Calculated properties

r2SCAN+U run on Co2GeO4 (cobalt orthogermanate) (R-3m), (01-12) face, outermost layer Ge, subsurface Co2O4, from the bulk band edges finished: VBM depth below vacuum = 5.3 eV
CCSD(T) embedded in RPA+ run on wurtzite aluminum nitride, migration of the Si_Al–V_Al pair, doubly negative (remark: this method missed its lab check) finished: (0 0 1) in-plane migration barrier = 3.31 eV
r2SCAN with HSE06 band edges run on monazite-type BiPO4 (P21/c), O vacancy, site 4e at 0.41 0.2 0.12 (remark: further charges may be stable) finished: ZPL position for hole capture by a center of charge 0 = 2.68 eV, Franck-Condon shift dFC for capture of a hole by a center of charge 0 = 1.42 eV, average phonon energy for hole capture in charge state 0 = 65 meV, lower bound on the electron–phonon coupling strength (Huang–Rhys S) for hole capture at defect charge 0 = 21.8, classical activation barrier to radiationless hole capture at a centre of charge 0 = 0.28 eV, luminescence peak if a centre of charge 0 captures a hole radiatively = 1.26 eV
r2SCAN meta-GGA run on double perovskite ReCaSr2O6(10-1) surface, outermost layer O, subsurface O and O finished: surface formation energy = 1.2 J m⁻²